First-principles data

Formula  Symmetry  Theory  Result
MnP2O7  C2  r2SCAN+U  maximum local magnetic moment 2.54 μB; spontaneous magnetization 0.00 T; min(E_non-FM) − EFM -3 meV per magnetic atom
BaCdH4  P21/m  DFT-PBEsol  volumetric mass density 4.90 g/cm³
Rb3Co2O5  Cm  r2SCAN+U  volume 22.2 Å^3/atom
K2ThBi2  R-3m  r2SCAN+rVV10  net magnetization 0.00 μB per atom
NdPtGe  Pnma  DFT-PBE  ΔEf -1.05 eV atom⁻¹
RaAc2S4  I-42d  DFT-r2SCAN  volume 28.3 Å^3/atom
LBO  Pna21  DFT-r2SCAN  computed minimum direct energy gap 8.63 eV
potassium hafnium fluoride  P-3m1  DFT-HSE06  computed Eg 9.33 eV